{"compound": "bare Ru(0001)", "system": "(cyclopentadienyl)tris(dimethylamido)hafnium adsorbed on a full inhibitor layer of methanesulfonic acid (bound by MeSO3H → CH3SO3* + ½ H2; 5.7 per nm²), 1.57 nm² cell", "method": "r²SCAN+rVV10", "remark": "not checked against measurements", "molecular ΔE_ads (negative for binding) [eV]": -0.77}
{"compound": "pristine TiN(100)", "system": "ZrCl4 adsorbed, 1.16 nm² cell", "method": "rev-vdW-DF2//r²SCAN+rVV10", "remark": "not checked against measurements", "molecular ΔE_ads (negative for binding) [eV]": -3.38}
{"compound": "bare W(110)", "system": "tetrakis(dimethylamido)hafnium adsorbed on a full inhibitor layer of thiophene (bound by thiophene → C4H4S*; 2.7 per nm²), 1.48 nm² cell", "method": "r²SCAN+rVV10", "remark": "not checked against measurements", "molecular ΔE_ads (negative for binding) [eV]": -0.99}
{"compound": "methylated amorphous SiO2 (a model of SiOCH), with 2.8 Si-CH3 and 1.4 OH per nm²", "system": "N,N-dimethylaniline adsorbed, 1.45 nm² cell", "method": "HSE06-D3(BJ)//r²SCAN+rVV10", "remark": "not checked against measurements; one patch of a glass that a learned potential made; the slab may have a lower form", "molecular ΔE_ads (negative for binding) [eV]": -0.98}
{"compound": "OH/NH-covered β-Si3N4(0001), with 6.0 OH nm⁻² and 6.0 NH nm⁻²", "system": "butanal adsorbed, 1.50 nm² cell", "method": "rev-vdW-DF2//r²SCAN+rVV10", "remark": "not checked against measurements; the slab has a lower form", "molecular ΔE_ads (negative for binding) [eV]": -0.69}
{"compound": "bare Mo(110)", "system": "Mo(CO)6 adsorbed on a full inhibitor layer of C6H6 (bound by C6H6 → C6H5* + ½ H2; 2.6 per nm²), less one molecule per cell,, 1.54 nm² cell", "method": "optB88-vdW//r²SCAN+rVV10", "remark": "not checked against measurements; the adsorbed molecule has taken so much charge that it has all but reacted", "molecular ΔE_ads (negative for binding) [eV]": -4.06}
{"compound": "amorphous WO3 with 4.1 OH per nm² (a model of tungsten's native oxide)", "system": "tetrakis(dimethylamido)hafnium adsorbed on a full inhibitor layer of acetic acid (bound by AcOH + OH* → C2H3O2* + H2O; 3.4 per nm²), 1.46 nm² cell", "method": "r²SCAN+rVV10", "remark": "not checked against measurements; may be too low, as electrons probably enter the slab's coarsely sampled conduction band; one patch of a glass that a learned potential made", "molecular ΔE_ads (negative for binding) [eV]": -1.69}
{"compound": "wurtzite CoO(0001) with 5.7 bridging OH per nm² (a model of cobalt's native oxide)", "system": "MoCl5 adsorbed on a full inhibitor layer of acetic acid (bound by AcOH + OH* → C2H3O2* + H2O; 5.7 per nm²), less one molecule per cell,, 1.40 nm² cell", "method": "r²SCAN+rVV10", "remark": "not checked against measurements; it binds more strongly between the inhibitors", "molecular ΔE_ads (negative for binding) [eV]": -1.49}
{"compound": "amorphous TiO2 film surface with an areal OH density of 4.1/nm²", "system": "MoO2Cl2 adsorbed on a full inhibitor layer of (dimethylamino)trimethylsilane (bound by SiMe3(NMe2) + H* → SiC3H9* + C2H7N; 3.4 per nm²), less one molecule per cell,, 1.46 nm² cell", "method": "ωB97M-V//r²SCAN+rVV10", "remark": "not checked against measurements; one patch of a glass that a learned potential made", "molecular ΔE_ads (negative for binding) [eV]": -0.91}
{"compound": "amorphous HfO2 film surface with an areal OH density of 6.7/nm²", "system": "iodoethane adsorbed, 1.19 nm² cell", "method": "r²SCAN+rVV10", "remark": "not checked against measurements; one patch of a glass that a learned potential made", "molecular ΔE_ads (negative for binding) [eV]": -0.84}
{"compound": "amorphous Al2O3 film surface with an areal OH density of 7.2/nm²", "system": "Mo(CO)6 adsorbed on a full inhibitor layer of iodoethane (bound by EtI + H* → C2H5* + HI; 4.5 per nm²), 1.11 nm² cell", "method": "r²SCAN+rVV10", "remark": "not checked against measurements; one patch of a glass that a learned potential made; the slab has a lower form", "molecular ΔE_ads (negative for binding) [eV]": -0.63}
{"compound": "bare Cu(111) surface", "system": "bis(ethylcyclopentadienyl)ruthenium adsorbed on a full inhibitor layer of pivalic acid (bound by tBuCOOH → C5H9O2* + ½ H2; 3.4 per nm²), less one molecule per cell,, 1.48 nm² cell", "method": "rev-vdW-DF2//r²SCAN+rVV10", "remark": "not checked against measurements; the inhibitors move aside, over an unknown barrier", "molecular ΔE_ads (negative for binding) [eV]": -0.39}
{"compound": "amorphous Ta2O5 with 4.7 OH per nm²", "system": "tricarbonyl(trimethylenemethane)ruthenium adsorbed on a full inhibitor layer of (dimethylamino)trimethylsilane (bound by SiMe3(NMe2) + H* → SiC3H9* + C2H7N; 3.9 per nm²), 1.27 nm² cell", "method": "HSE06-D3(BJ)//r²SCAN+rVV10", "remark": "not checked against measurements; one patch of a glass that a learned potential made; the slab has a lower form", "molecular ΔE_ads (negative for binding) [eV]": -0.57}
{"compound": "bare Pt(111)", "system": "MoCl5 adsorbed on a full inhibitor layer of 3-hexyne (bound by hexyne → C6H9* + ½ H2; 3.0 per nm²), less one molecule per cell,, 1.67 nm² cell", "method": "optB88-vdW//r²SCAN+rVV10", "remark": "not checked against measurements", "molecular ΔE_ads (negative for binding) [eV]": -1.77}
{"compound": "H-terminated Si(100)-(2×1), one H per surface dimer atom", "system": "MoCl5 adsorbed on a full inhibitor layer of butylphosphonic acid (bound by BuPO3H2 + H* → PC4H10O3* + H2; 5.1 per nm²), 1.18 nm² cell", "method": "optB88-vdW//r²SCAN+rVV10", "remark": "not checked against measurements", "molecular ΔE_ads (negative for binding) [eV]": -0.82}
{"compound": "2×1 reconstruction of the Si0.5Ge0.5 (100) surface terminated with one chlorine per dimerized atom", "system": "B2H6 adsorbed, 1.22 nm² cell", "method": "optB88-vdW//r²SCAN+rVV10", "remark": "not checked against measurements; one random arrangement of the alloy", "molecular ΔE_ads (negative for binding) [eV]": -0.25}
{"compound": "bare Co(0001)", "system": "butylphosphonic acid adsorbed, 1.47 nm² cell", "method": "r²SCAN+rVV10", "molecular ΔE_ads (negative for binding) [eV]": -1.75}
{"compound": "clean C54-TiSi2(001)", "system": "bis(2,4-dimethylpentadienyl)ruthenium adsorbed, 1.57 nm² cell", "method": "RPBE//r²SCAN+rVV10", "remark": "not checked against measurements; crowded by its periodic images; includes a rearrangement of the surface; the adsorbed molecule has a nearly broken bond; the slab has a lower form", "molecular ΔE_ads (negative for binding) [eV]": -0.92}
{"compound": "H-terminated Ge(100)-(2×1), one H per surface dimer atom", "system": "SiH4 adsorbed, 1.28 nm² cell", "method": "optB88-vdW//r²SCAN+rVV10", "remark": "not checked against measurements", "molecular ΔE_ads (negative for binding) [eV]": -0.26}
{"compound": "hydroxylated monoclinic ZrO2(-111), with 4.5 bridging OH per nm²", "system": "tricarbonyl(trimethylenemethane)ruthenium adsorbed on a full inhibitor layer of acetylacetone (enol) (bound by Hacac + OH* → C5H7O2* + H2O; 3.0 per nm²), 1.33 nm² cell", "method": "ωB97M-V//r²SCAN+rVV10", "remark": "not checked against measurements", "molecular ΔE_ads (negative for binding) [eV]": -0.52}